First-principles data

When single V atom on unsupported 1H-phase MoTe2 monolayer with one Mo atom removed is calculated with HSE06+rVV10 on r2SCAN+rVV10 geometries (remark: not checked against measurements; a trap on the path costs more to leave; leaving the opening costs more), the energy barrier for passing through the monolayer from the landing site is 0.12 eV.

We ran DFT-PBEsol on perovskite-phase SrZrO3 with Cd occupying 1 of the Sr sites in 8 formula units (no residual stress, S.G. Pm, a ≤ b ≤ c in the pseudocubic frame) (remark: not checked against measurements; includes local shifts around the defects) and found that its avg. Zr polar shift ∥ a is 0.016 Å, its mean polar off-centring of zirconium along the b axis is 0.004 Å and its mean polar off-centring of zirconium along the c axis is 0.000 Å.

We ran DD-PBE0 on HSE06 geometries on the Lu_Hf-Lu_Hf associate in monoclinic hafnium oxide (charge -1, spin 1/2, about C1 symmetry, nucleus: O with 2 Hf at 2.00 to 2.12 Å and 1 Lu at 2.15 Å, 2.85 Å from the atom with the most spin) (remark: this charge is never the stable one) and found that its a_iso(¹⁷O) is -7.95 MHz, its ¹⁷O anisotropic HFCC A_aniso (A∥ = A_iso + 2A_aniso) is -6.64 MHz, its C_Q(¹⁷O) is -1.17 MHz and its spin-up minus spin-down electron count in the atom's Voronoi cell is 0.037 electrons.

We ran r2SCAN+rVV10//rev-vdW-DF2 on the reaction PH* → H* + P* on Al/Ru-terminated RuAl(110) (remark: not checked against measurements; the slab's lower magnetic state isn't used) and found that its reaction energy E_rxn, non-interacting separate adsorbates is -1.10 eV.

We ran G0W0@r2SCAN + r2SCAN relaxation energies on the As_i defect in ordered Ga0.25Al0.75P (P-43m, no. 215) (ordered alloy) (remark: a charge may not be stable; a lower state may be missing; the guest may have taken a host atom's site; an unsure finite-size correction; not converged with the cell's size; not checked against measurements) and found that its (4+/1+) charge transition level above the VBM is 0.15 eV.

When InSb (F-43m) with Sn replacing 6.25% of the In atoms (9.0×10²⁰ cm⁻³) (regular array of uncharged dopant atoms, r2SCAN+rVV10-optimized cell of the undoped host, spin-orbit effects omitted) is calculated with DFT-r2SCAN (remark: not checked against measurements; the sampled k-points may miss some valleys), the penetration of the Fermi level into the conduction band of the impurity-free host with as many electrons in a uniform positive background is 1.076 eV.

When the gas-phase silylation Ni(Me-amd)2 + SiH4 → Ni(Me-amd)(SiH3) + HMe-amd (HMe-amd: N,N'-dimethylacetamidine, Me-amd: N,N'-dimethylacetamidinate) is calculated with PBE0-D3(BJ)//ωB97X-D3(BJ) (remark: not checked against measurements), the enthalpy change of the reaction at 298 K is 98.3 kJ/mol.

We ran HSE06 on r2SCAN geometries on an O atom (bonded to 3 In and 1 Zn; 1.92 Å from the defect) at interstitial H (charge +1; as a hydroxyl; nearest metals Zn at 2.3 Å, In at 2.5 Å, In at 2.5 Å, In at 2.7 Å and In at 2.8 Å) in amorphous InZnO_x (In/Zn = 1/3) (remark: such values missed their lab check; a learned potential made the glass) and found that its ¹⁷O QCC (C_Q) is 3.76 MHz.

We ran rev-vdW-DF2 on the reaction 19/2 HfSi(s) + HfCpCl3(g) → 19/4 HfSi2(s) + 5 HfC(s) + 3/4 HfCl4(g) + 5/2 H2(g) (remark: this method missed its lab check, putting depositions too far uphill) and found that its electronic contribution to the reaction energy is -2.55 eV, its Gibbs free energy of reaction at 200 °C and 1 bar partial pressure of each gas is -4.45 eV, its Gibbs free energy of reaction at 300 °C and 1 bar partial pressure of each gas is -4.69 eV and its Gibbs free energy of reaction at 400 °C and 1 bar partial pressure of each gas is -4.94 eV.

We ran LC-ωPBE-D3(BJ)/SMD//B3LYP-D4 on the aqueous oxidation of the Ge-Si bond of Ge(SiH3)2(OH)-SiH3 (a cluster model of SiGe) by peracetic acid with HF (3 further explicit waters, etchant at 1 mol/L, its parts already together, one-step oxidation) (remark: this method missed its lab check) and found that its G(reactant complex) − G(separated reactants) at 25 °C is 17.5 kJ/mol, its Gibbs free energy of activation from the separated reactants, Ge–O and Si–O forming, Ge–Si and O–O breaking, H transferred, T = 25 °C is 88.0 kJ/mol and its ΔG of the product complex vs. separated reactants (25 °C) is -427.9 kJ/mol.

When a Zr atom (bonded to 3 N at 2.21 to 2.26 Å and 1 O at 2.35 Å; 0.2 Å from the defect's centre; in the electrode's outer plane that the polarization points towards) at a Ti vacancy (in the electrode's outer plane that the polarization points towards) in a stack of orthorhombic-phase Hf0.5Zr0.5O2 with TiN(111) top and bottom electrodes is calculated with DFT-r2SCAN (remark: one small model of the interface; atoms move off their sites; the stack's own moments are left out), the q_Bader(Zr) in the ground state is 1.23 e.

We ran TASK on an Sb-for-Si substitution at the (Si2O)≡Si• dangling-bond site near Al2O3 on Si(001) (0.6 Å deep in Si, interface 2, bottom Si(001)/Al2O3 interface) (remark: one site in one model; shallow levels aren't counted) and found that its most stable defect charge state with the Fermi energy at the top of the silicon valence band is -1 e and its equilibrium charge state at E_F = E_C in Si is -2 e.

When SiH2I2 adsorbate on tetragonal WSi2(112) (Si termination) precovered with CO at 9.6 nm⁻² (surface cell area 1.24 nm²) is calculated with rev-vdW-DF2 (remark: the surface itself rearranges; the layer rearranges into a lower form than its reference; an adsorbed state may be short-lived; the layer has a lower arrangement that the search missed; the search may have missed a lower arrangement of the layer; may include a further rebuilding of the surface; the layer is metastable), the Bader charge on the adsorbate (net) is 0.22 e, the ΔΦ_ads is -0.68 eV and the highest harmonic vibrational frequency of the adsorbate is 2231 cm^-1.

We ran rev-vdW-DF2//r2SCAN+rVV10 on RuCp2 adsorbed on α-quartz SiO2(0001) with 9.7 F per nm² (molecular adsorption, coverage 0.70 nm⁻²) (remark: not checked against measurements) and found that its adsorption energy, negative when adsorption is favourable is -0.28 eV.

When a C atom (bonded to 3 H and N; one of 8 alike) of intact adsorbed Hf(NMe2)4 on clean (10-10)-oriented AlN surface (at a coverage of 0.59/nm²) is calculated with r2SCAN ΔSCF on r2SCAN+rVV10 geometries (remark: its lab check passed, but had no case like this; partly dissociated, with a bond stretched by over 18%), the C 1s binding energy (referenced to the vacuum level of the adsorbate-free surface, calibrated to one measured line) is 291.04 eV.

We ran r2SCAN+rVV10 on polar orthorhombic ZrO2 (space group 29) with cation-site Be at 3.12% and compensating O vacancies on 1.56% of the O sublattice ((111)-oriented film at -2% epitaxial strain, biaxial, one Zr31BeO63 special quasirandom structure, uniform switching through the t-phase) and found that its V‡ per cation site is 33.35 Å^3 and its calculated band gap (at the transition state) is 4.3 eV.